## MnTiHf (space group Imma, No. 74)
r2SCAN meta-GGA results
shortest Ti–Mn bond length: 2.65 Å
shortest Hf–Mn bond length: 3.07 Å